Simulation summary

## orthorhombic Ge1 Pd2 Sm1 (Pnma, #62)
r2SCAN meta-GGA results
unscreened free-electron (Drude) plasma energy: 2.29 eV
minimum Drude plasma frequency over polarization directions: 1.75 eV
energy of the lowest plasmon mode: 13.12 eV
solar absorptance of an opaque sample: 46 %
luminous transmittance of a 10 nm thick film: 24 %
hyperbolic window width: 0.00 eV

## orthorhombic La2 N3 Ru1 (Immm, #71)
r2SCAN meta-GGA results
elastic shear modulus: 84.1 GPa
Young's modulus: 214 GPa
Poisson's ratio σ: 0.27
density ρ: 7.49 g/cm^3
bulk modulus B: 153 GPa
elastic anisotropy (universal index): 0.44

## monoclinic Mg1 N6 Sc2 Ta3 (C2/m, #12)
r2SCAN meta-GGA results
electronic density of states at the Fermi level N(E_F): 0.26 per eV per atom

## SrCaSn2O6 (Pmc21)
r2SCAN meta-GGA results
hole effective mass along the b axis: 2.4 m0
a-axis hole effective mass: 2.8 m0
hole mass parallel to the c-axis: 2.9 m0

## C18H4F10O6 (Aea2)
r²SCAN+rVV10 results
ΔH_f: -0.70 eV atom⁻¹

## monoclinic Br6 Pu1 Rb1 Tl2 (P2_1/c, #14)
r²SCAN+U results
Pu spin moment magnitude (with SOC): 4.64 μ_B
net μ_spin (SOC): 4.85 μB per formula unit

## rhombohedral Cl6 Li1 Np1 (R-3, #148)
r²SCAN+rVV10 results
minimum neptunium–chlorine bond distance d_min: 2.52 angstrom
minimum lithium–chlorine bond distance d_min: 2.57 angstrom

## cubic Gd3 O12 Sc5 (Ia-3d, #230)
r2SCAN meta-GGA results
per-atom electron population of the occupied O(2p) states: 4.9
VBM-referenced center of mass of the occupied O 2p partial DOS: -1.49 eV

## orthorhombic In1 Pt2 Sc1 (Cmcm, #63)
r2SCAN meta-GGA results
minimum platinum–indium bond distance d_min: 2.76 angstrom
minimum scandium–platinum bond distance d_min: 2.79 angstrom

## tetragonal Fe1 Mn2 Rh3 (P4/mmm, #123)
r2SCAN meta-GGA results
electronic density of states at the Fermi level N(E_F): 0.64 per eV per atom

## La4CuAu2Sb8 (I-42m)
r²SCAN+rVV10 results
absorption cross section per unit volume of a small sphere in water from 400 to 700 nm: 14 μm²/μm³
absorption cross section per unit volume of a small sphere in water from 700 to 1350 nm: 8.1 μm²/μm³

## CsIn2PuCl6 (C2)
r²SCAN+U results
magnetic polarization J: 0.15 T